amorphous InGaZnO4, O atom (neighbours In at 2.05 Å (which has 5 O), In at 2.09 Å (6 O), In at 2.16 Å (6 O); 2.6 Å from the defect) at interstitial H (charge -1; as H on metal; nearest metals In at 1.7 Å, Ga at 2.4 Å, In at 2.6 Å, In at 3.1 Å and In at 3.2 Å) | r2SCAN (remark: such values missed their lab check; a learned potential made the glass; usually not the lowest form at this charge) | electric quadrupole coupling constant C_Q of the O-17 nucleus 4.36 MHz | ηQ 0.27